We ran r2SCAN+SOC on RbKAu2SeS (space group Amm2) and found that its ΔE_f is -0.85 eV atom⁻¹.